First-principles data

LDA predicts that ZrSe2I2 (C2/m, no. 12) has a hole mass (harmonic mean over directions) of 1.228 m_e.

r2SCAN gives ordered KNa0.75Li0.25S0.5Se0.5 (Fmm2, no. 42) (remark: doubtful) a hole mass (harmonic mean over directions) of 1.468 m_e.